| compound | system | functional | remark | result |
|---|---|---|---|---|
| the first intermediate in the aqueous cleavage of the Si-O bond of Si(OSiH3)(OH)2-OSiH3 (a cluster model of SiO2) by acid hydrolysis with H3O⁺ | 6 further explicit waters, etchant at 1 mol/L, associative path; at this point: adduct | B3LYP-D4/C-PCM | - | Si(central)–O(leaving) bond length 1.728 Å |
| the reactant complex of the gas-phase reaction MoO2(acac)2 + SiH(NH2)3 → MoH(O)2(acac) + Si(NH2)3(OC(CH3)(CHC(O)(CH3))) | singlet; second reactant: a molecular model of a hydride on nitride; surface modeled: silicon nitride; acac: acetylacetonate | ωB97X-D3(BJ) | - | Si–O distance (bond formed in the reaction) 3.94 Å; Si-O Mayer bond order (bond formed by the reaction) 0.00 |
| second transition state for cleavage of the Si–O bond in the SiO2 cluster model SiF3-OSiH3 by HF2⁻ in water | 1 further explicit water, etchant at 1 mol/L, associative path; at this point: Si-O forms | B3LYP-D4/C-PCM | - | Si(central)–O(leaving) bond length 1.699 Å; unsigned wavenumber of the imaginary mode 86 cm^-1; length of the forming Si–O bond 3.008 Å; angle between the forming bond and the leaving-group bond 72 ° |
| the third transition state in the aqueous cleavage of the Si-O bond of SiF3-OTi(OH)3 (a cluster model of a silicate of Ti) by H3PO4 | 3 further explicit waters, etchant at 1 mol/L, associative path; at this point: Si-O breaks | B3LYP-D4/C-PCM | the vibrations don't confirm a saddle | Si(central)–O(leaving) bond length 2.549 Å; unsigned wavenumber of the imaginary mode 28 cm^-1 |
| first transition state in the aqueous cleavage of the Si-O bond of Si(OH)-O at a bridgehead of the cage Si(OSiH2O)3SiH (a cluster model of SiO2) by water (helped by H3PO4) | 3 further explicit waters, etchant at 1 mol/L, associative path; at this point: Si-O forms and H transfer | B3LYP-D4/C-PCM | - | Si(central)–O(leaving) bond length 1.660 Å; unsigned wavenumber of the imaginary mode 597 cm^-1; length of the forming Si–O bond 1.885 Å; angle between the forming bond and the leaving-group bond 84 ° |
| first intermediate in the aqueous cleavage of the Si-O bond of Si(OH)2F-OSi(OH)3 (a cluster model of SiO2) by water | 4 further explicit waters, in pure water, associative path; at this point: adduct | B3LYP-D4/C-PCM | - | Si(central)–O(leaving) bond length 1.649 Å |
| intermediate in the aqueous cleavage of the Si-O bond of SiH3-OH by OH⁻ | 3 further explicit waters, etchant at 1 mol/L, associative path; at this point: adduct | B3LYP-D4/C-PCM | - | Si(central)–O(leaving) bond length 1.843 Å |
| intermediate minimum along the reaction coordinate for Si–O scission by HF in the water-solvated SiO2 model cluster Si(OH)3-OSi(OH)3 | no further explicit waters, etchant at 1 mol/L, associative path; at this point: adduct | B3LYP-D4/C-PCM | - | Si(central)–O(leaving) bond length 1.643 Å; new-bond length d(Si–F) 1.673 Å; ∠(new bond, bond to LG) 96 ° |